zincite (zinc monoxide), P_O center, charge 0, spin 1/2, about C1 symmetry, nucleus: Zn with 3 O at 1.94 to 1.97 Å and 1 P at 2.27 Å, 2.27 Å from the atom with the most spin | PBEsol on HSE06 geometries | ⁶⁷Zn electric quadrupole coupling e²qQ/h: 11.4 MHz | spin density integrated over the atom's Voronoi cell: 0.052 electrons
InGaZnO4 (P2/m), Hf on In's site next to a vacancy of Ga, Ga and Zn ordered in rows, charge -1, spin 1/2, on the In site with 6 O at a mean 2.19 Å, about C1 symmetry, nucleus: Zn with 4 O at 1.95 to 2.00 Å, 1.96 Å from the atom with the most spin, the lower in isotropic coupling's size of 2 such | r²SCAN on HSE06 geometries | ⁶⁷Zn electric quadrupole coupling e²qQ/h: 11.0 MHz | spin density integrated over the atom's Voronoi cell: 0.016 electrons